Relaxed structures from a DFT study of these cases:
- a 2-atom Nb cluster on Ti(0001)
- a single Nb adatom on Ti(0001)
- a 3-atom Nb cluster on Ti(0001)
- a 4-atom Nb cluster on Ti(0001)
- a 5-atom Nb cluster on Ti(0001)
- a 6-atom Nb cluster on Ti(0001)

They can include metastable forms and reference structures, such as a clean host or a free molecule. Learned potentials proposed many of the starting structures, and made any amorphous part.

A slab (NbTi64, net moment 15.3 μB), relaxed in PBEsol with the first 32 atoms held:
65
Lattice="11.6044 0 0 5.8022 10.0497 0 0 0 25.1666" pbc="T T F"
Ti 0 0 1.982
Ti 2.901 0 1.982
Ti 5.802 0 1.982
Ti 8.703 0 1.982
Ti 1.45 2.512 1.982
Ti 4.352 2.512 1.982
Ti 7.253 2.512 1.982
Ti 10.154 2.512 1.982
Ti 2.901 5.025 1.982
Ti 5.802 5.025 1.982
Ti 8.703 5.025 1.982
Ti 11.604 5.025 1.982
Ti 4.352 7.537 1.982
Ti 7.253 7.537 1.982
Ti 10.154 7.537 1.982
Ti 13.055 7.537 1.982
Ti 2.901 1.675 4.273
Ti 5.802 1.675 4.273
Ti 8.703 1.675 4.273
Ti 11.604 1.675 4.273
Ti 4.352 4.187 4.273
Ti 7.253 4.187 4.273
Ti 10.154 4.187 4.273
Ti 13.055 4.187 4.273
Ti 5.802 6.7 4.273
Ti 8.703 6.7 4.273
Ti 11.604 6.7 4.273
Ti 14.506 6.7 4.273
Ti 7.253 9.212 4.273
Ti 10.154 9.212 4.273
Ti 13.055 9.212 4.273
Ti 15.956 9.212 4.273
Ti 4.365 2.391 6.507
Ti 5.917 5.078 6.508
Ti 7.253 2.515 6.648
Ti 14.346 5.119 6.561
Ti 2.88 0.046 6.706
Ti 8.688 0.02 6.67
Ti 10.132 2.519 6.668
Ti 1.555 2.557 6.717
Ti 8.748 5.021 6.691
Ti 11.574 4.951 6.658
Ti 4.371 7.427 6.717
Ti 7.203 7.538 6.703
Ti 10.102 7.569 6.656
Ti 13.106 7.605 6.656
Ti 5.814 10.047 6.667
Ti 11.631 10.017 6.691
Ti 4.278 4.235 8.381
Ti 11.608 6.702 8.723
Ti 8.706 1.678 8.835
Ti 11.633 1.695 8.781
Ti 5.756 1.796 8.826
Ti 7.128 4.171 8.829
Ti 8.689 6.718 8.835
Ti 7.261 9.21 8.828
Ti 10.136 9.217 8.837
Ti 15.957 9.184 8.779
Ti 3.064 1.811 8.94
Ti 10.178 4.164 8.864
Ti 13.055 4.223 8.897
Ti 5.771 6.498 8.944
Ti 14.478 6.69 8.894
Ti 13.089 9.208 8.866
Nb 4.958 3.833 10.508

A slab (NbTi64, net moment 15 μB), relaxed in PBEsol with the first 32 atoms held:
65
Lattice="11.6044 0 0 5.8022 10.0497 0 0 0 25.1666" pbc="T T F"
Ti 0 0 1.982
Ti 2.901 0 1.982
Ti 5.802 0 1.982
Ti 8.703 0 1.982
Ti 1.45 2.512 1.982
Ti 4.352 2.512 1.982
Ti 7.253 2.512 1.982
Ti 10.154 2.512 1.982
Ti 2.901 5.025 1.982
Ti 5.802 5.025 1.982
Ti 8.703 5.025 1.982
Ti 11.604 5.025 1.982
Ti 4.352 7.537 1.982
Ti 7.253 7.537 1.982
Ti 10.154 7.537 1.982
Ti 13.055 7.537 1.982
Ti 2.901 1.675 4.273
Ti 5.802 1.675 4.273
Ti 8.703 1.675 4.273
Ti 11.604 1.675 4.273
Ti 4.352 4.187 4.273
Ti 7.253 4.187 4.273
Ti 10.154 4.187 4.273
Ti 13.055 4.187 4.273
Ti 5.802 6.7 4.273
Ti 8.703 6.7 4.273
Ti 11.604 6.7 4.273
Ti 14.506 6.7 4.273
Ti 7.253 9.212 4.273
Ti 10.154 9.212 4.273
Ti 13.055 9.212 4.273
Ti 15.956 9.212 4.273
Ti 4.361 2.404 6.508
Ti 5.904 5.075 6.507
Ti 7.26 2.509 6.64
Ti 14.346 5.119 6.569
Ti 8.685 0.03 6.669
Ti 2.893 0.055 6.701
Ti 10.119 2.518 6.669
Ti 1.555 2.553 6.715
Ti 11.576 4.943 6.654
Ti 8.757 5.038 6.689
Ti 4.374 7.429 6.714
Ti 7.205 7.522 6.7
Ti 10.085 7.58 6.658
Ti 13.114 7.608 6.652
Ti 5.813 10.047 6.667
Ti 11.623 10.005 6.692
Ti 4.275 4.238 8.397
Ti 11.607 6.703 8.706
Ti 8.701 1.679 8.849
Ti 11.629 1.701 8.778
Ti 5.766 1.796 8.81
Ti 7.143 4.168 8.807
Ti 7.272 9.205 8.813
Ti 15.95 9.184 8.777
Ti 3.064 1.808 8.936
Ti 10.181 4.162 8.865
Ti 13.045 4.219 8.902
Ti 5.774 6.498 8.94
Ti 8.688 6.72 8.853
Ti 14.48 6.702 8.898
Ti 10.132 9.218 8.851
Ti 13.093 9.206 8.866
Nb 5.016 3.823 10.506

A slab (NbTi64, net moment 6.4 μB), relaxed in r2SCAN+rVV10 with the first 32 atoms held:
65
Lattice="11.712 0 0 5.856 10.1429 0 0 0 25.4" pbc="T T F"
Ti 0 0 2
Ti 2.928 0 2
Ti 5.856 0 2
Ti 8.784 0 2
Ti 1.464 2.535 2
Ti 4.392 2.535 2
Ti 7.32 2.535 2
Ti 10.248 2.535 2
Ti 2.928 5.072 2
Ti 5.856 5.072 2
Ti 8.784 5.072 2
Ti 11.712 5.072 2
Ti 4.392 7.607 2
Ti 7.32 7.607 2
Ti 10.248 7.607 2
Ti 13.176 7.607 2
Ti 2.928 1.691 4.313
Ti 5.856 1.691 4.313
Ti 8.784 1.691 4.313
Ti 11.712 1.691 4.313
Ti 4.392 4.226 4.313
Ti 7.32 4.226 4.313
Ti 10.248 4.226 4.313
Ti 13.176 4.226 4.313
Ti 5.856 6.762 4.313
Ti 8.784 6.762 4.313
Ti 11.712 6.762 4.313
Ti 14.64 6.762 4.313
Ti 7.32 9.297 4.313
Ti 10.248 9.297 4.313
Ti 13.176 9.297 4.313
Ti 16.104 9.297 4.313
Ti 4.398 2.418 6.622
Ti 5.961 5.125 6.624
Ti 14.523 5.139 6.672
Ti 2.9 0.015 6.818
Ti 8.78 0.001 6.792
Ti 10.245 2.538 6.792
Ti 1.531 2.567 6.814
Ti 7.292 2.552 6.772
Ti 11.697 5.038 6.81
Ti 8.798 5.055 6.808
Ti 4.398 7.533 6.814
Ti 7.293 7.625 6.819
Ti 10.237 7.613 6.792
Ti 13.197 7.637 6.809
Ti 5.858 10.142 6.772
Ti 11.733 10.138 6.807
Ti 4.389 4.228 8.539
Ti 8.742 1.714 8.994
Ti 11.748 1.697 8.966
Ti 5.807 1.789 8.999
Ti 7.21 4.219 9.002
Ti 10.234 4.213 9.018
Ti 8.76 6.754 8.998
Ti 11.72 6.757 8.968
Ti 7.305 9.307 9.01
Ti 10.242 9.322 8.999
Ti 13.179 9.316 9.018
Ti 16.116 9.263 8.965
Ti 3.036 1.797 9.057
Ti 13.236 4.234 9.052
Ti 5.818 6.616 9.057
Ti 14.662 6.707 9.052
Nb 4.9 3.919 10.773

A slab (NbTi64, net moment 6.8 μB), relaxed in RPBE with the first 32 atoms held:
65
Lattice="11.8676 0 0 5.9338 10.2777 0 0 0 25.7376" pbc="T T F"
Ti 0 0 2.027
Ti 2.967 0 2.027
Ti 5.934 0 2.027
Ti 8.9 0 2.027
Ti 1.483 2.569 2.027
Ti 4.451 2.569 2.027
Ti 7.418 2.569 2.027
Ti 10.384 2.569 2.027
Ti 2.967 5.139 2.027
Ti 5.934 5.139 2.027
Ti 8.9 5.139 2.027
Ti 11.867 5.139 2.027
Ti 4.451 7.708 2.027
Ti 7.418 7.708 2.027
Ti 10.384 7.708 2.027
Ti 13.351 7.708 2.027
Ti 2.967 1.713 4.37
Ti 5.934 1.713 4.37
Ti 8.9 1.713 4.37
Ti 11.867 1.713 4.37
Ti 4.451 4.282 4.37
Ti 7.418 4.282 4.37
Ti 10.384 4.282 4.37
Ti 13.351 4.282 4.37
Ti 5.934 6.852 4.37
Ti 8.9 6.852 4.37
Ti 11.867 6.852 4.37
Ti 14.835 6.852 4.37
Ti 7.418 9.421 4.37
Ti 10.384 9.421 4.37
Ti 13.351 9.421 4.37
Ti 16.318 9.421 4.37
Ti 4.456 2.456 6.677
Ti 6.035 5.19 6.676
Ti 14.696 5.218 6.734
Ti 8.886 0.008 6.845
Ti 7.412 2.572 6.802
Ti 10.37 2.578 6.845
Ti 8.927 5.134 6.849
Ti 11.848 5.09 6.843
Ti 10.35 7.727 6.844
Ti 13.383 7.75 6.842
Ti 5.941 10.273 6.823
Ti 11.885 10.257 6.849
Ti 2.947 0.032 6.87
Ti 1.575 2.603 6.867
Ti 4.467 7.612 6.867
Ti 7.379 7.709 6.87
Ti 4.418 4.301 8.644
Ti 11.903 1.716 9.012
Ti 5.898 1.815 9.04
Ti 7.311 4.262 9.04
Ti 11.868 6.852 8.996
Ti 16.333 9.389 9.012
Ti 8.876 1.727 9.059
Ti 3.109 1.828 9.14
Ti 10.381 4.269 9.073
Ti 13.373 4.297 9.096
Ti 5.905 6.67 9.139
Ti 14.832 6.825 9.096
Ti 8.884 6.85 9.062
Ti 7.407 9.427 9.052
Ti 10.377 9.436 9.061
Ti 13.361 9.43 9.073
Nb 5.162 3.873 10.836

A slab (Nb2Ti64, net moment 12.3 μB), relaxed in PBEsol with the first 32 atoms held:
66
Lattice="11.6044 0 0 5.8022 10.0497 0 0 0 25.1666" pbc="T T F"
Ti 0 0 1.982
Ti 2.901 0 1.982
Ti 5.802 0 1.982
Ti 8.703 0 1.982
Ti 1.45 2.512 1.982
Ti 4.352 2.512 1.982
Ti 7.253 2.512 1.982
Ti 10.154 2.512 1.982
Ti 2.901 5.025 1.982
Ti 5.802 5.025 1.982
Ti 8.703 5.025 1.982
Ti 11.604 5.025 1.982
Ti 4.352 7.537 1.982
Ti 7.253 7.537 1.982
Ti 10.154 7.537 1.982
Ti 13.055 7.537 1.982
Ti 2.901 1.675 4.273
Ti 5.802 1.675 4.273
Ti 8.703 1.675 4.273
Ti 11.604 1.675 4.273
Ti 4.352 4.187 4.273
Ti 7.253 4.187 4.273
Ti 10.154 4.187 4.273
Ti 13.055 4.187 4.273
Ti 5.802 6.7 4.273
Ti 8.703 6.7 4.273
Ti 11.604 6.7 4.273
Ti 14.506 6.7 4.273
Ti 7.253 9.212 4.273
Ti 10.154 9.212 4.273
Ti 13.055 9.212 4.273
Ti 15.956 9.212 4.273
Ti 8.769 5.058 6.513
Ti 0.055 0.029 6.635
Ti 7.273 2.436 6.644
Ti 11.639 4.946 6.56
Ti 5.759 5.084 6.64
Ti 10.111 7.612 6.559
Ti 8.692 0.065 6.669
Ti 4.401 2.54 6.696
Ti 10.096 2.469 6.662
Ti 13.048 2.562 6.705
Ti 14.419 5.023 6.692
Ti 4.392 7.483 6.671
Ti 7.18 7.521 6.66
Ti 13.192 7.613 6.652
Ti 8.734 10.013 6.707
Ti 11.551 9.988 6.692
Ti 7.319 4.226 8.645
Ti 11.59 6.694 8.605
Ti 15.952 9.208 8.741
Ti 5.829 1.639 8.836
Ti 2.913 1.681 8.799
Ti 11.605 1.665 8.822
Ti 4.338 4.237 8.823
Ti 10.165 4.231 8.789
Ti 8.746 6.691 8.778
Ti 7.24 9.221 8.832
Ti 8.697 1.713 8.949
Ti 12.963 4.258 8.942
Ti 5.831 6.679 8.948
Ti 14.567 6.687 8.869
Ti 10.167 9.101 8.946
Ti 13.071 9.278 8.856
Nb 8.464 4.897 10.822
Nb 10.482 6.063 10.792

A slab (Nb2Ti64, net moment 12.4 μB), relaxed in PBEsol with the first 32 atoms held:
66
Lattice="11.6044 0 0 5.8022 10.0497 0 0 0 25.1666" pbc="T T F"
Ti 0 0 1.982
Ti 2.901 0 1.982
Ti 5.802 0 1.982
Ti 8.703 0 1.982
Ti 1.45 2.512 1.982
Ti 4.352 2.512 1.982
Ti 7.253 2.512 1.982
Ti 10.154 2.512 1.982
Ti 2.901 5.025 1.982
Ti 5.802 5.025 1.982
Ti 8.703 5.025 1.982
Ti 11.604 5.025 1.982
Ti 4.352 7.537 1.982
Ti 7.253 7.537 1.982
Ti 10.154 7.537 1.982
Ti 13.055 7.537 1.982
Ti 2.901 1.675 4.273
Ti 5.802 1.675 4.273
Ti 8.703 1.675 4.273
Ti 11.604 1.675 4.273
Ti 4.352 4.187 4.273
Ti 7.253 4.187 4.273
Ti 10.154 4.187 4.273
Ti 13.055 4.187 4.273
Ti 5.802 6.7 4.273
Ti 8.703 6.7 4.273
Ti 11.604 6.7 4.273
Ti 14.506 6.7 4.273
Ti 7.253 9.212 4.273
Ti 10.154 9.212 4.273
Ti 13.055 9.212 4.273
Ti 15.956 9.212 4.273
Ti 8.819 0.048 6.498
Ti 5.632 0.1 6.467
Ti 13.081 7.397 6.498
Ti 2.958 4.993 6.632
Ti 8.674 5.034 6.629
Ti 15.938 7.54 6.618
Ti 5.879 10.047 6.638
Ti 7.293 2.402 6.691
Ti 4.303 2.582 6.66
Ti 12.913 2.595 6.67
Ti 5.797 4.953 6.728
Ti 11.579 5.149 6.749
Ti 7.286 7.582 6.733
Ti 10.285 7.586 6.7
Ti 8.643 10.037 6.666
Ti 10.056 2.454 6.757
Ti 12.987 9.235 8.343
Ti 2.776 1.73 8.79
Ti 5.721 1.701 8.781
Ti 7.357 4.103 8.815
Ti 10.15 4.195 8.764
Ti 13.054 4.255 8.828
Ti 5.786 6.695 8.815
Ti 8.84 6.659 8.795
Ti 14.49 6.736 8.779
Ti 15.941 9.213 8.757
Ti 10.124 9.282 8.818
Ti 11.562 1.651 8.862
Ti 4.311 4.216 8.915
Ti 7.227 9.232 8.926
Ti 8.495 1.374 9.158
Ti 11.766 7.022 9.151
Nb 14.142 8.738 10.601
Nb 12.054 9.948 10.658

A slab (Nb2Ti64, net moment 6.6 μB), relaxed in r2SCAN+rVV10 with the first 32 atoms held:
66
Lattice="11.712 0 0 5.856 10.1429 0 0 0 25.4" pbc="T T F"
Ti 0 0 2
Ti 2.928 0 2
Ti 5.856 0 2
Ti 8.784 0 2
Ti 1.464 2.535 2
Ti 4.392 2.535 2
Ti 7.32 2.535 2
Ti 10.248 2.535 2
Ti 2.928 5.072 2
Ti 5.856 5.072 2
Ti 8.784 5.072 2
Ti 11.712 5.072 2
Ti 4.392 7.607 2
Ti 7.32 7.607 2
Ti 10.248 7.607 2
Ti 13.176 7.607 2
Ti 2.928 1.691 4.313
Ti 5.856 1.691 4.313
Ti 8.784 1.691 4.313
Ti 11.712 1.691 4.313
Ti 4.392 4.226 4.313
Ti 7.32 4.226 4.313
Ti 10.248 4.226 4.313
Ti 13.176 4.226 4.313
Ti 5.856 6.762 4.313
Ti 8.784 6.762 4.313
Ti 11.712 6.762 4.313
Ti 14.64 6.762 4.313
Ti 7.32 9.297 4.313
Ti 10.248 9.297 4.313
Ti 13.176 9.297 4.313
Ti 16.104 9.297 4.313
Ti 8.804 5.082 6.594
Ti 11.728 5.032 6.675
Ti 10.223 7.64 6.675
Ti 0.033 0.018 6.799
Ti 8.789 0.027 6.819
Ti 4.415 2.549 6.778
Ti 7.327 2.477 6.753
Ti 10.209 2.51 6.772
Ti 13.167 2.569 6.817
Ti 5.81 5.106 6.753
Ti 14.59 5.068 6.824
Ti 4.418 7.596 6.819
Ti 7.279 7.586 6.772
Ti 13.251 7.65 6.756
Ti 8.809 10.118 6.817
Ti 11.684 10.101 6.824
Ti 7.384 4.262 8.794
Ti 11.691 6.75 8.788
Ti 10.221 4.298 8.902
Ti 8.833 6.702 8.903
Ti 2.938 1.696 8.969
Ti 5.859 1.693 8.995
Ti 11.69 1.733 9.002
Ti 4.396 4.228 8.995
Ti 14.657 6.758 9.022
Ti 7.346 9.257 9.002
Ti 13.181 9.315 9.021
Ti 16.119 9.306 8.978
Ti 8.774 1.766 9.079
Ti 13.071 4.322 9.076
Ti 5.917 6.716 9.079
Ti 10.278 9.158 9.076
Nb 8.524 4.921 10.995
Nb 10.555 6.092 10.986

A slab (Nb2Ti64, net moment 7.2 μB), relaxed in RPBE with the first 32 atoms held:
66
Lattice="11.8676 0 0 5.9338 10.2777 0 0 0 25.7376" pbc="T T F"
Ti 0 0 2.027
Ti 2.967 0 2.027
Ti 5.934 0 2.027
Ti 8.9 0 2.027
Ti 1.483 2.569 2.027
Ti 4.451 2.569 2.027
Ti 7.418 2.569 2.027
Ti 10.384 2.569 2.027
Ti 2.967 5.139 2.027
Ti 5.934 5.139 2.027
Ti 8.9 5.139 2.027
Ti 11.867 5.139 2.027
Ti 4.451 7.708 2.027
Ti 7.418 7.708 2.027
Ti 10.384 7.708 2.027
Ti 13.351 7.708 2.027
Ti 2.967 1.713 4.37
Ti 5.934 1.713 4.37
Ti 8.9 1.713 4.37
Ti 11.867 1.713 4.37
Ti 4.451 4.282 4.37
Ti 7.418 4.282 4.37
Ti 10.384 4.282 4.37
Ti 13.351 4.282 4.37
Ti 5.934 6.852 4.37
Ti 8.9 6.852 4.37
Ti 11.867 6.852 4.37
Ti 14.835 6.852 4.37
Ti 7.418 9.421 4.37
Ti 10.384 9.421 4.37
Ti 13.351 9.421 4.37
Ti 16.318 9.421 4.37
Ti 11.892 5.078 6.727
Ti 8.937 5.162 6.673
Ti 10.338 7.756 6.731
Ti 0.038 0.021 6.834
Ti 7.438 2.498 6.804
Ti 10.336 2.533 6.823
Ti 4.482 2.588 6.83
Ti 5.874 5.186 6.806
Ti 7.367 7.677 6.823
Ti 13.453 7.768 6.81
Ti 8.893 0.044 6.856
Ti 13.338 2.611 6.868
Ti 14.767 5.131 6.871
Ti 4.488 7.681 6.854
Ti 8.933 10.247 6.867
Ti 11.834 10.215 6.873
Ti 11.849 6.839 8.845
Ti 7.463 4.306 8.872
Ti 2.982 1.72 9.013
Ti 5.929 1.705 9.044
Ti 11.854 1.728 9.049
Ti 4.437 4.277 9.05
Ti 10.369 4.34 9.004
Ti 8.947 6.803 9.015
Ti 7.427 9.397 9.046
Ti 16.321 9.423 9.005
Ti 8.891 1.771 9.141
Ti 13.242 4.361 9.137
Ti 5.981 6.813 9.138
Ti 14.873 6.852 9.074
Ti 10.398 9.287 9.136
Ti 13.374 9.45 9.079
Nb 8.652 4.979 11.102
Nb 10.701 6.161 11.085

A slab (Nb3Ti64, net moment 13.1 μB), relaxed in PBEsol with the first 32 atoms held:
67
Lattice="11.6044 0 0 5.8022 10.0497 0 0 0 25.1666" pbc="T T F"
Ti 0 0 1.982
Ti 2.901 0 1.982
Ti 5.802 0 1.982
Ti 8.703 0 1.982
Ti 1.45 2.512 1.982
Ti 4.352 2.512 1.982
Ti 7.253 2.512 1.982
Ti 10.154 2.512 1.982
Ti 2.901 5.025 1.982
Ti 5.802 5.025 1.982
Ti 8.703 5.025 1.982
Ti 11.604 5.025 1.982
Ti 4.352 7.537 1.982
Ti 7.253 7.537 1.982
Ti 10.154 7.537 1.982
Ti 13.055 7.537 1.982
Ti 2.901 1.675 4.273
Ti 5.802 1.675 4.273
Ti 8.703 1.675 4.273
Ti 11.604 1.675 4.273
Ti 4.352 4.187 4.273
Ti 7.253 4.187 4.273
Ti 10.154 4.187 4.273
Ti 13.055 4.187 4.273
Ti 5.802 6.7 4.273
Ti 8.703 6.7 4.273
Ti 11.604 6.7 4.273
Ti 14.506 6.7 4.273
Ti 7.253 9.212 4.273
Ti 10.154 9.212 4.273
Ti 13.055 9.212 4.273
Ti 15.956 9.212 4.273
Ti 10.064 2.445 6.493
Ti 11.711 4.979 6.494
Ti 8.691 5.138 6.493
Ti 7.31 2.423 6.649
Ti 1.503 2.605 6.648
Ti 5.683 5.055 6.624
Ti 10.05 7.535 6.648
Ti 13.143 7.628 6.625
Ti 5.839 9.932 6.625
Ti 2.871 0.053 6.731
Ti 8.736 0.064 6.745
Ti 4.413 2.517 6.729
Ti 14.437 5.022 6.745
Ti 4.355 7.539 6.661
Ti 7.294 7.479 6.746
Ti 11.579 9.996 6.73
Ti 10.155 4.189 8.526
Ti 11.592 1.674 8.596
Ti 7.259 4.204 8.597
Ti 11.617 6.69 8.597
Ti 2.857 1.74 8.887
Ti 5.881 1.685 8.886
Ti 4.312 4.185 8.876
Ti 5.783 6.699 8.863
Ti 14.519 6.722 8.862
Ti 10.126 9.142 8.886
Ti 7.281 9.18 8.877
Ti 15.971 9.196 8.863
Ti 13.076 9.253 8.877
Ti 8.815 1.842 9.063
Ti 12.861 4.201 9.063
Ti 8.795 6.525 9.064
Nb 10.955 2.874 10.776
Nb 8.619 4.156 10.776
Nb 10.898 5.536 10.776

A slab (Nb3Ti64, net moment 8.2 μB), relaxed in r2SCAN+rVV10 with the first 32 atoms held:
67
Lattice="11.712 0 0 5.856 10.1429 0 0 0 25.4" pbc="T T F"
Ti 0 0 2
Ti 2.928 0 2
Ti 5.856 0 2
Ti 8.784 0 2
Ti 1.464 2.535 2
Ti 4.392 2.535 2
Ti 7.32 2.535 2
Ti 10.248 2.535 2
Ti 2.928 5.072 2
Ti 5.856 5.072 2
Ti 8.784 5.072 2
Ti 11.712 5.072 2
Ti 4.392 7.607 2
Ti 7.32 7.607 2
Ti 10.248 7.607 2
Ti 13.176 7.607 2
Ti 2.928 1.691 4.313
Ti 5.856 1.691 4.313
Ti 8.784 1.691 4.313
Ti 11.712 1.691 4.313
Ti 4.392 4.226 4.313
Ti 7.32 4.226 4.313
Ti 10.248 4.226 4.313
Ti 13.176 4.226 4.313
Ti 5.856 6.762 4.313
Ti 8.784 6.762 4.313
Ti 11.712 6.762 4.313
Ti 14.64 6.762 4.313
Ti 7.32 9.297 4.313
Ti 10.248 9.297 4.313
Ti 13.176 9.297 4.313
Ti 16.104 9.297 4.313
Ti 10.152 2.487 6.596
Ti 11.802 5.013 6.596
Ti 8.789 5.179 6.596
Ti 7.368 2.455 6.745
Ti 13.221 2.617 6.745
Ti 5.75 5.088 6.74
Ti 10.154 7.606 6.745
Ti 13.243 7.69 6.74
Ti 5.894 10.043 6.74
Ti 2.909 0.038 6.818
Ti 8.821 0.058 6.847
Ti 4.434 2.533 6.818
Ti 14.571 5.074 6.847
Ti 7.351 7.546 6.847
Ti 4.392 7.607 6.834
Ti 11.689 10.107 6.818
Ti 11.67 1.723 8.724
Ti 7.37 4.245 8.724
Ti 10.248 4.226 8.661
Ti 11.704 6.709 8.724
Ti 2.868 1.727 9.028
Ti 5.917 1.723 9.028
Ti 4.331 4.212 9.02
Ti 5.873 6.726 9.037
Ti 14.601 6.765 9.036
Ti 10.246 9.227 9.028
Ti 7.363 9.252 9.02
Ti 16.126 9.33 9.037
Ti 13.194 9.357 9.02
Ti 8.911 1.864 9.217
Ti 12.961 4.249 9.216
Ti 8.871 6.564 9.217
Nb 11.045 2.897 10.946
Nb 8.699 4.2 10.947
Nb 11 5.58 10.947

A slab (Nb3Ti64, net moment 9.5 μB), relaxed in RPBE with the first 32 atoms held:
67
Lattice="11.8676 0 0 5.9338 10.2777 0 0 0 25.7376" pbc="T T F"
Ti 0 0 2.027
Ti 2.967 0 2.027
Ti 5.934 0 2.027
Ti 8.9 0 2.027
Ti 1.483 2.569 2.027
Ti 4.451 2.569 2.027
Ti 7.418 2.569 2.027
Ti 10.384 2.569 2.027
Ti 2.967 5.139 2.027
Ti 5.934 5.139 2.027
Ti 8.9 5.139 2.027
Ti 11.867 5.139 2.027
Ti 4.451 7.708 2.027
Ti 7.418 7.708 2.027
Ti 10.384 7.708 2.027
Ti 13.351 7.708 2.027
Ti 2.967 1.713 4.37
Ti 5.934 1.713 4.37
Ti 8.9 1.713 4.37
Ti 11.867 1.713 4.37
Ti 4.451 4.282 4.37
Ti 7.418 4.282 4.37
Ti 10.384 4.282 4.37
Ti 13.351 4.282 4.37
Ti 5.934 6.852 4.37
Ti 8.9 6.852 4.37
Ti 11.867 6.852 4.37
Ti 14.835 6.852 4.37
Ti 7.418 9.421 4.37
Ti 10.384 9.421 4.37
Ti 13.351 9.421 4.37
Ti 16.318 9.421 4.37
Ti 10.288 2.515 6.661
Ti 11.963 5.083 6.66
Ti 8.901 5.249 6.66
Ti 7.471 2.483 6.81
Ti 13.399 2.658 6.809
Ti 5.82 5.168 6.798
Ti 10.283 7.705 6.809
Ti 13.434 7.792 6.798
Ti 5.965 10.164 6.798
Ti 2.944 0.039 6.879
Ti 8.94 0.062 6.909
Ti 4.495 2.57 6.879
Ti 14.761 5.142 6.909
Ti 7.451 7.643 6.909
Ti 4.45 7.708 6.858
Ti 11.846 10.237 6.879
Ti 11.836 1.728 8.813
Ti 7.446 4.302 8.813
Ti 10.384 4.282 8.76
Ti 11.87 6.817 8.812
Ti 5.995 1.736 9.089
Ti 2.916 1.754 9.089
Ti 4.395 4.269 9.082
Ti 5.924 6.835 9.09
Ti 14.825 6.868 9.089
Ti 7.457 9.38 9.082
Ti 10.374 9.356 9.089
Ti 16.337 9.421 9.089
Ti 13.367 9.476 9.082
Ti 9.021 1.892 9.278
Ti 13.136 4.297 9.278
Ti 8.996 6.658 9.278
Nb 11.184 2.948 11.054
Nb 8.829 4.258 11.054
Nb 11.141 5.642 11.054

A slab (Nb4Ti64, net moment 12.9 μB), relaxed in PBEsol with the first 32 atoms held:
68
Lattice="11.6044 0 0 5.8022 10.0497 0 0 0 25.1666" pbc="T T F"
Ti 0 0 1.982
Ti 2.901 0 1.982
Ti 5.802 0 1.982
Ti 8.703 0 1.982
Ti 1.45 2.512 1.982
Ti 4.352 2.512 1.982
Ti 7.253 2.512 1.982
Ti 10.154 2.512 1.982
Ti 2.901 5.025 1.982
Ti 5.802 5.025 1.982
Ti 8.703 5.025 1.982
Ti 11.604 5.025 1.982
Ti 4.352 7.537 1.982
Ti 7.253 7.537 1.982
Ti 10.154 7.537 1.982
Ti 13.055 7.537 1.982
Ti 2.901 1.675 4.273
Ti 5.802 1.675 4.273
Ti 8.703 1.675 4.273
Ti 11.604 1.675 4.273
Ti 4.352 4.187 4.273
Ti 7.253 4.187 4.273
Ti 10.154 4.187 4.273
Ti 13.055 4.187 4.273
Ti 5.802 6.7 4.273
Ti 8.703 6.7 4.273
Ti 11.604 6.7 4.273
Ti 14.506 6.7 4.273
Ti 7.253 9.212 4.273
Ti 10.154 9.212 4.273
Ti 13.055 9.212 4.273
Ti 15.956 9.212 4.273
Ti 4.385 7.551 6.499
Ti 5.806 10.017 6.498
Ti 8.668 0.023 6.551
Ti 1.589 2.561 6.566
Ti 10.058 2.554 6.569
Ti 2.927 4.882 6.565
Ti 12.975 7.603 6.569
Ti 2.839 0.012 6.715
Ti 5.836 0.002 6.702
Ti 4.476 2.441 6.713
Ti 7.267 2.489 6.701
Ti 5.76 5.076 6.717
Ti 8.713 5.092 6.733
Ti 10.102 7.501 6.733
Ti 7.216 7.559 6.715
Ti 11.707 4.965 6.78
Ti 11.694 1.777 8.475
Ti 14.463 6.571 8.475
Ti 15.985 9.194 8.738
Ti 7.258 4.171 8.825
Ti 10.173 9.22 8.825
Ti 8.859 1.548 8.923
Ti 5.919 1.609 8.95
Ti 2.95 1.706 8.872
Ti 4.35 4.13 8.872
Ti 10.159 4.123 8.87
Ti 11.662 6.728 8.868
Ti 13.242 9.14 8.925
Ti 13.129 4.145 8.966
Ti 5.673 6.787 8.97
Ti 8.582 6.771 8.957
Ti 7.112 9.281 8.967
Nb 11.205 0.985 10.734
Nb 14.902 7.391 10.735
Nb 5.617 8.482 11.124
Nb 14.773 9.895 11.148
